Computed values

formula; symmetry; case; theory; formation energy with respect to competing phases (LDA) [meV/atom]
hexagonal Be2Zr; P6/mmm; compare: mixture; LDA against the same mixture; 57